DFT results

At the DFT (PBEsol) level, Hf8FeCoZn2 (I4/mmm) shows a volume of 18.0 Å³ per atom.
At the DFT (PBEsol) level, Au2GaSb (I-42d) shows a volume of 21.3 Å³ per atom.